Q: What does HSE06 give for trigonal SiBi₄Se₇ in P3̄m1 (ε_biax = -1.5% in the (0001) plane)?
A: The calculated band gap is 0.83 eV.